{"compound": "GaN (wurtzite), Sr content 4.17% and Ti content 4.17% of cation sites", "system": "zero stress, one Ga44Sr2Ti2N48 special quasirandom structure (SQS)", "method": "r2SCAN+rVV10", "remark": "this method missed its lab check", "ε∞ perpendicular to c": 5.63, "optical dielectric constant along the c-axis": 5.82}
{"compound": "cation-deficient wurtzite Zn0.67Mg0.33O with 2.08% of cation sites vacant to compensate Zr on 2.08% of cation sites", "system": "zero stress, one Zn30Mg16ZrO48 special quasirandom structure (SQS)", "method": "DFT (LDA)", "remark": "the same calculation in r2SCAN+rVV10 missed its lab check", "ε∞ perpendicular to c": 3.98, "optical dielectric constant along the c-axis": 4.08}
{"compound": "GaN (wurtzite), Ca content 16.7% and Sn content 16.7% of cation sites", "system": "zero stress, one Ga32Ca8Sn8N48 special quasirandom structure (SQS)", "method": "r2SCAN+rVV10", "remark": "this method missed its lab check", "ε∞ perpendicular to c": 6.04, "optical dielectric constant along the c-axis": 6.19}
{"compound": "cation-deficient wurtzite Zn0.67Mg0.33O with 6.25% of cation sites vacant to compensate Y on 12.5% of cation sites", "system": "zero stress, one Zn23Mg16Y6O48 special quasirandom structure (SQS)", "method": "DFT (LDA)", "remark": "the same calculation in r2SCAN+rVV10 missed its lab check", "ε∞ perpendicular to c": 3.88, "optical dielectric constant along the c-axis": 3.93}
{"compound": "wurtzite GaN with Zn on 12.5% of the cation sites and Si on 12.5% of the cation sites", "system": "stress-free, one quasi-random Ga36Zn6Si6N48 cell", "method": "DFT (LDA)", "remark": "the same calculation in r2SCAN+rVV10 missed its lab check", "ε∞ perpendicular to c": 5.66, "optical dielectric constant along the c-axis": 5.87}
{"compound": "layer-ordered wurtzite AlN with Sc on 16.7% of cation sites, filling one basal plane after the next adjacent one", "system": "Al40Sc8N48 periodic cell, no epitaxial constraint, relaxed lattice", "method": "hybrid DFT (HSE06)", "remark": "the same calculation in r2SCAN+rVV10 missed its lab check", "ε∞ perpendicular to c": 4.49, "optical dielectric constant along the c-axis": 4.58}
{"compound": "wurtzite Al0.75Sc0.25N co-doped with Hf on 8.33% of cation sites and C on 8.33% of anion sites", "system": "zero stress, one Al32Sc12Hf4C4N44 special quasirandom structure (SQS)", "method": "DFT (LDA)", "remark": "the same calculation in r2SCAN+rVV10 missed its lab check", "ε∞ perpendicular to c": 5.73, "optical dielectric constant along the c-axis": 6.31}
{"compound": "wurtzite AlN with Be on 4.17% of the cation sites and Zr on 4.17% of the cation sites", "system": "stress-free, one quasi-random Al44Be2Zr2N48 cell", "method": "r2SCAN+rVV10", "remark": "this method missed its lab check", "ε∞ perpendicular to c": 4.38, "optical dielectric constant along the c-axis": 4.60}
{"compound": "wurtzite AlN with In on 16.7% of the cation sites", "system": "(0001) film at -3% biaxial strain, one quasi-random Al40In8N48 cell", "method": "DFT (PBEsol)", "remark": "the same calculation in r2SCAN+rVV10 missed its lab check", "ε∞ perpendicular to c": 4.90, "optical dielectric constant along the c-axis": 5.24}
{"compound": "wurtzite AlN doped with 4.17% La on the cation sites", "system": "zero stress, one Al46La2N48 special quasirandom structure (SQS)", "method": "DFT (PBEsol)", "remark": "the same calculation in r2SCAN+rVV10 missed its lab check", "ε∞ perpendicular to c": 4.83, "optical dielectric constant along the c-axis": 5.03}
{"compound": "wurtzite AlN doped with 27.1% Sc on the cation sites", "system": "(0001) thin film under 0% biaxial strain, one quasirandom Al35Sc13N48 supercell", "method": "DFT (r2SCAN)", "remark": "the same calculation in r2SCAN+rVV10 missed its lab check", "ε∞ perpendicular to c": 4.82, "optical dielectric constant along the c-axis": 5.03}
{"compound": "wurtzite Al0.83Sc0.17N doped with 2.08% In on the cation sites", "system": "zero stress, one Al39Sc8InN48 special quasirandom structure (SQS)", "method": "r2SCAN+rVV10", "remark": "this method missed its lab check", "ε∞ perpendicular to c": 4.64, "optical dielectric constant along the c-axis": 4.85}
{"compound": "GaN (wurtzite), Ca content 16.7% and Si content 16.7% of cation sites", "system": "(0001) thin film under -2% biaxial strain, one quasirandom Ga32Ca8Si8N48 supercell", "method": "r2SCAN+rVV10", "remark": "this method missed its lab check", "ε∞ perpendicular to c": 5.24, "optical dielectric constant along the c-axis": 5.47}
{"compound": "GaN (wurtzite), Mg content 8.33% and Ti content 8.33% of cation sites", "system": "(0001) thin film under +2% biaxial strain, one quasirandom Ga40Mg4Ti4N48 supercell", "method": "DFT (PBEsol)", "remark": "the same calculation in r2SCAN+rVV10 missed its lab check", "ε∞ perpendicular to c": 6.28, "optical dielectric constant along the c-axis": 6.48}
{"compound": "wurtzite AlN with Lu on 25% of the cation sites", "system": "stress-free, one quasi-random Al36Lu12N48 cell", "method": "DFT (LDA)", "remark": "the same calculation in r2SCAN+rVV10 missed its lab check", "ε∞ perpendicular to c": 5.21, "optical dielectric constant along the c-axis": 5.41}
{"compound": "AlN (wurtzite), Sr content 12.5% and Zr content 12.5% of cation sites", "system": "zero stress, one Al36Sr6Zr6N48 special quasirandom structure (SQS)", "method": "r2SCAN+rVV10", "remark": "this method missed its lab check", "ε∞ perpendicular to c": 5.06, "optical dielectric constant along the c-axis": 5.21}
{"compound": "wurtzite GaN doped with 16.7% Lu on the cation sites", "system": "(0001) thin film under +2% biaxial strain, one quasirandom Ga40Lu8N48 supercell", "method": "r2SCAN+rVV10", "remark": "this method missed its lab check", "ε∞ perpendicular to c": 5.78, "optical dielectric constant along the c-axis": 5.83}
{"compound": "AlN (wurtzite), Ca content 16.7% and Sn content 16.7% of cation sites", "system": "zero stress, one Al32Ca8Sn8N48 special quasirandom structure (SQS)", "method": "hybrid DFT (HSE06)", "remark": "the same calculation in r2SCAN+rVV10 missed its lab check", "ε∞ perpendicular to c": 4.70, "optical dielectric constant along the c-axis": 4.84}
{"compound": "AlN (wurtzite), Zn content 16.7% and Zr content 16.7% of cation sites", "system": "(0001) thin film under +2% biaxial strain, one quasirandom Al32Zn8Zr8N48 supercell", "method": "DFT (PBEsol)", "remark": "the same calculation in r2SCAN+rVV10 missed its lab check", "ε∞ perpendicular to c": 5.78, "optical dielectric constant along the c-axis": 6.04}
{"compound": "ZnO (wurtzite), Na content 4.17% and Y content 4.17% of cation sites", "system": "zero stress, one Zn44Na2Y2O48 special quasirandom structure (SQS)", "method": "r2SCAN+rVV10", "remark": "this method missed its lab check", "ε∞ perpendicular to c": 4.23, "optical dielectric constant along the c-axis": 4.28}
{"compound": "GaN (wurtzite), Mg content 6.25% and Mo content 2.08% of cation sites", "system": "zero stress, one Ga44Mg3MoN48 special quasirandom structure (SQS)", "method": "r2SCAN+rVV10", "remark": "this method missed its lab check", "ε∞ perpendicular to c": 5.57, "optical dielectric constant along the c-axis": 5.80}
{"compound": "AlN (wurtzite), Zn content 6.25% and W content 2.08% of cation sites", "system": "zero stress, one Al44Zn3WN48 special quasirandom structure (SQS)", "method": "DFT (r2SCAN)", "remark": "the same calculation in r2SCAN+rVV10 missed its lab check", "ε∞ perpendicular to c": 4.43, "optical dielectric constant along the c-axis": 4.70}
{"compound": "AlN (wurtzite), Ca content 16.7% and Si content 16.7% of cation sites", "system": "(0001) thin film under +1% biaxial strain, one quasirandom Al32Ca8Si8N48 supercell", "method": "DFT (r2SCAN)", "remark": "the same calculation in r2SCAN+rVV10 missed its lab check", "ε∞ perpendicular to c": 4.50, "optical dielectric constant along the c-axis": 4.58}
{"compound": "wurtzite Zn0.67Mg0.33O with Be on 16.7% of the cation sites", "system": "stress-free, one quasi-random Zn24Mg16Be8O48 cell", "method": "DFT (LDA)", "remark": "the same calculation in r2SCAN+rVV10 missed its lab check", "ε∞ perpendicular to c": 3.73, "optical dielectric constant along the c-axis": 3.82}
{"compound": "Al0.67Sc0.33N (wurtzite), Ca content 2.08% and Hf content 2.08% of cation sites", "system": "zero stress, one Al30Sc16HfCaN48 special quasirandom structure (SQS)", "method": "r2SCAN+rVV10", "remark": "this method missed its lab check", "ε∞ perpendicular to c": 5.05, "optical dielectric constant along the c-axis": 5.30}
{"compound": "wurtzite GaN doped with 4.17% B on the cation sites", "system": "(0001) thin film under +1% biaxial strain, one quasirandom Ga46B2N48 supercell", "method": "DFT (r2SCAN)", "remark": "the same calculation in r2SCAN+rVV10 missed its lab check", "ε∞ perpendicular to c": 5.46, "optical dielectric constant along the c-axis": 5.54}
{"compound": "AlN (wurtzite), Ca content 8.33% and Hf content 8.33% of cation sites", "system": "(0001) thin film under +3% biaxial strain, one quasirandom Al40Ca4Hf4N48 supercell", "method": "DFT (r2SCAN)", "remark": "the same calculation in r2SCAN+rVV10 missed its lab check", "ε∞ perpendicular to c": 4.65, "optical dielectric constant along the c-axis": 4.86}
{"compound": "wurtzite AlN doped with 16.7% Cr on the cation sites", "system": "zero stress, one Al40Cr8N48 special quasirandom structure (SQS)", "method": "r2SCAN+rVV10", "remark": "this method missed its lab check; the gap is narrow, which makes responses unsure", "ε∞ perpendicular to c": 6.38, "optical dielectric constant along the c-axis": 7.34}
{"compound": "wurtzite GaN with Gd on 16.7% of the cation sites", "system": "(0001) film at 0% biaxial strain, one quasi-random Ga40Gd8N48 cell", "method": "DFT (r2SCAN)", "remark": "the same calculation in r2SCAN+rVV10 missed its lab check", "ε∞ perpendicular to c": 5.87, "optical dielectric constant along the c-axis": 5.97}
{"compound": "Ca-doped wurtzite GaN with 6.25% cation substitution and compensating N vacancies on 2.08% of N sites", "system": "zero stress, one Ga45Ca3N47 special quasirandom structure (SQS)", "method": "DFT (PBEsol)", "remark": "the same calculation in r2SCAN+rVV10 missed its lab check", "ε∞ perpendicular to c": 6.26, "optical dielectric constant along the c-axis": 6.40}
{"compound": "wurtzite Al0.67Sc0.33N doped with 16.7% B on the cation sites", "system": "(0001) thin film under -3% biaxial strain, one quasirandom Al24Sc16B8N48 supercell", "method": "r2SCAN+rVV10", "remark": "this method missed its lab check", "ε∞ perpendicular to c": 5.32, "optical dielectric constant along the c-axis": 5.37}
{"compound": "wurtzite-phase Al0.75Sc0.25N in which arsenic occupies 8.33% of the anion positions", "system": "zero stress, one Al36Sc12N44As4 special quasirandom structure (SQS)", "method": "r2SCAN+rVV10", "remark": "this method missed its lab check", "ε∞ perpendicular to c": 5.45, "optical dielectric constant along the c-axis": 5.90}